First-principles data

At the DFT (r2SCAN) level, Ca6PtAg (Amm2) shows an elastic constant (C44) of 14.0 GPa, an elastic constant (C55) of 11.1 GPa and an elastic constant (C66) of 18.0 GPa.